| Formula | Case | Method | Remark | O 1s binding energy shift in the initial-state approximation, relative to the O mean in the pristine film [eV] | Initial-state O 1s core-level binding energy shift relative to the same atom in the defect-free structure [eV] |
|---|---|---|---|---|---|
| amorphous In-Ga-Zn oxide (In:Ga:Zn = 5:1:6) | O atom (bonded to 2 In and 2 Zn; 3.25 Å from the defect) at interstitial H (charge -1; as H on metal; nearest metals Zn at 1.6 Å, Zn at 1.7 Å, In at 3.1 Å, In at 3.4 Å and Zn at 3.4 Å) | r2SCAN | not checked against measurements; a learned potential made the glass; usually not the lowest form at this charge; includes a lasting rearrangement of the glass; without the cell's charged background, about 0.2 eV higher per unit of positive charge; with the core hole its sign may differ | -0.25 | 0.10 |